{"compound": "Y7RuO12", "space_group": "P-1", "system": "far pair", "method": "AM05", "total spin moment m_s of the cell [μ_B]": 2, "maximum spin magnetic moment on a single atom [μ_B]": 0.807}
{"compound": "Pd2OCl2", "space_group": "I41/amd", "system": "N substituting for O, 25% N", "method": "r2SCAN", "total spin moment m_s of the cell [μ_B]": 0.986, "maximum spin magnetic moment on a single atom [μ_B]": 0.113}
{"compound": "AlGd3MgS7", "space_group": "P6_3", "system": "neutral sulfur interstitial (S_i), 24-atom supercell", "method": "PBEsol", "total spin moment m_s of the cell [μ_B]": 42, "maximum spin magnetic moment on a single atom [μ_B]": 6.926}
{"compound": "Ba3O9SrTa2", "space_group": "P-3m1", "system": "carbon-on-oxygen substitution (CO) (6-fold site), 11.1% C doping", "method": "MGGAC", "total spin moment m_s of the cell [μ_B]": 2.006}
{"compound": "wurtzite ZnS", "space_group": "P63mc", "system": "Re substituting for Zn, 1 in 24", "method": "r2SCAN+D3(BJ)", "total spin moment m_s of the cell [μ_B]": 1, "maximum spin magnetic moment on a single atom [μ_B]": 0.457}
{"compound": "double perovskite CoFeLa2O6", "space_group": "R-3", "system": "germanium-on-cobalt substitution (GeCo), 1 out of 4", "method": "PBEsol", "total spin moment m_s of the cell [μ_B]": 19, "maximum spin magnetic moment on a single atom [μ_B]": 3.506}
{"compound": "inverse spinel CuGa2O4", "space_group": "Imma", "system": "aluminum-on-gallium substitution (AlGa) (4-fold site), 1 out of 8", "method": "LDA+U", "total spin moment m_s of the cell [μ_B]": 4, "maximum spin magnetic moment on a single atom [μ_B]": 0.658}
{"compound": "h-InO3Y", "system": "calcium-on-yttrium substitution (CaY) (site 2 of 2), 1 out of 6", "method": "PBEsol", "total spin moment m_s of the cell [μ_B]": 1, "maximum spin magnetic moment on a single atom [μ_B]": 0.090}
{"compound": "Cl6KLaNa2", "space_group": "R3", "system": "neutral lanthanum-on-sodium antisite (LaNa) (site 2 of 2), 30-atom supercell", "method": "r2SCAN", "remark": "doubtful", "total spin moment m_s of the cell [μ_B]": 0.000, "maximum spin magnetic moment on a single atom [μ_B]": 0.257}
{"compound": "CsAlTe2", "space_group": "I4/mcm", "system": "Si substituting for Al, 1 in 8", "method": "r2SCAN", "total spin moment m_s of the cell [μ_B]": 0.999, "maximum spin magnetic moment on a single atom [μ_B]": 0.154}
{"compound": "FeSb2Se4", "space_group": "P-1", "system": "bromine-on-selenium substitution (BrSe) (site 2 of 4), 1 out of 16", "method": "HSE06", "remark": "not the ground state; doubtful: the cells may differ in a second way, such as a distortion that only some of them made, so their differences needn't come from the stated change", "total spin moment m_s of the cell [μ_B]": 15, "maximum spin magnetic moment on a single atom [μ_B]": 3.510}
{"compound": "Ba2O5Sc2", "space_group": "P4/mmm", "system": "yttrium-on-barium substitution (YBa) (8-fold site), 1 out of 8", "method": "DD-r2SCANH", "remark": "doubtful", "total spin moment m_s of the cell [μ_B]": 0.500, "maximum spin magnetic moment on a single atom [μ_B]": 0.018}